Simulation summary

With SevenNet-0 (machine-learned potential), we obtain for PbSn₃Te₄ in Pm3̄m an E_f of -0.3 eV atom⁻¹.
Calculations on C₄Si₃Ti in P3m1 with PET-OMat-S (machine-learned potential) yield an E_f of -0.2 eV atom⁻¹.
With PW91, we obtain for AsW in I4₁md (remark: doubtful: it includes the strain energy of another functional's geometry) an E_f of 0.2 eV atom⁻¹.
With GGA-PBE, we obtain for InNbC2 in P63mc an E_f of 0.5 eV atom⁻¹.